First-principles data

With r²SCAN, we obtain for rhombohedral Ta8MoN9 (tantalum molybdenum nitride) [R3m] a bulk modulus K of 361 GPa.

Calculations on orthorhombic intermetallic YCu6Ga6 [Immm] with r²SCAN yield a bulk modulus K of 121 GPa.

With r²SCAN, we obtain for KTi4SiO2Te2 [P4/mmm] a bulk modulus K of 71 GPa.

Calculations on ZnAlPS [Pca21] with r²SCAN yield a bulk modulus K of 82 GPa.